Computed values

At the LAK on r²SCAN geometries level, an O atom (bonded to 3 In and 1 Zn; 3.40 Å from the defect) at interstitial H (charge +1; as a hydroxyl; nearest metals In at 2.6 Å, In at 2.6 Å, In at 3.0 Å, Ga at 3.2 Å and In at 3.8 Å) in amorphous In-Ga-Zn-O (In:Ga:Zn = 3:1:1) (remark: such values missed their lab check; a learned potential made the glass) shows a NQCC C_Q for ¹⁷O of 3.35 MHz.

At the r2SCAN level, an O atom (bonded to 2 Ga and 1 Zn; to 1 Ga and 2 Zn without the defect; 2.75 Å from the defect) at interstitial H (charge -1; as H on metal; nearest metals Zn at 1.6 Å, Zn at 1.7 Å, Zn at 2.4 Å, Zn at 2.8 Å and Ga at 3.5 Å) in a-Ga-Zn-O (cation ratio Ga:Zn = 2:1) (remark: not checked against measurements; a learned potential made the glass; usually not the lowest form at this charge; includes a lasting rearrangement of the glass; without the cell's charged background, about 0.2 eV higher per unit of positive charge; with the core hole its sign may differ) shows an initial-state ΔBE(O 1s) vs. the O mean in the defect-free film of -0.45 eV and a ΔEB(O 1s, initial state) with respect to the same site in the defect-free cell of 0.06 eV.

According to r²SCAN+rVV10 with HSE06 band edges, P at the As position in monoclinic As2Se3 [C2/m] (4i site, CN = 3 (Se), mean d = 2.47 Å) (remark: a charge may not be stable; this method missed its lab check) has a (2-/0) charge transition level above the VBM of 0.90 eV and a (2-/0) charge transition level below the CBM of 0.16 eV.

According to PBEsol, Ca-doped wurtzite ZnO with Ca on 8.33% of cation sites ((0001) film, equibiaxial strain -3%, one SQS realization, cell contents Zn44Ca4O48) (remark: the same calculation in HSE06 missed its lab check) has a calculated band gap (counting any defect levels) of 0.92 eV.

At the ωB97M-V//ωB97X-D3(BJ) level, gaseous BCl(OH) (name: chloro(hydroxo)boron) shows a B 2s character of the excess-electron orbital in the fragmented anion of 60 %, a B 2p character of the excess-electron orbital in the fragmented anion of 24 %, a Cl 3p character of the excess-electron orbital in the fragmented anion of 7 %, a contribution from outside the free atoms' occupied shells to the added electron's orbital in the fragmented anion of 5 % and an RMS radius of the excess-electron orbital in the fragmented anion of 1.7 Å.

At the rev-vdW-DF2 level, atomic hydrogen adsorbed on the clean (111) facet of Rh (adsorbate surface density 1.01 × 10¹⁸ m⁻²) shows a minimum H-Rh distance between adsorbate H and surface Rh of 1.84 Å.

At the RPBE on rescaled rev-vdW-DF2 geometries level, Ge substituting for one Ti atom at a depth of 1.3 Å in Al-terminated γ-TiAl(110) (indices in the basis of the four-atom cell's lattice vectors) (remark: the same calculation in rev-vdW-DF2 missed its lab check on pure metals) shows a substitution energy E_sub (Ge on the Ti site, elemental solid reference states) of -0.15 eV and a seg. energy (ref. like site at depth 4.2 Å, negative favors this site) of -0.31 eV.

At the HSE06+rVV10 on r²SCAN+rVV10 geometries level, Cr single atom on suspended monolayer h-BN containing a four-atom vacancy cluster (N + 3 nearest neighbours) (as adsorbed, periodic sheet model with 68 atoms) shows an E_HOMO vs. vacuum level on the side with the atom of -6.46 eV and an E_LUMO − E_vac (atom side) of -5.38 eV.